## monoclinic SiGe in C2/c
PBE results
remark: doubtful: it includes the strain energy of another functional's geometry
ΔE relative to the Pmma configuration: -3.831 meV per atom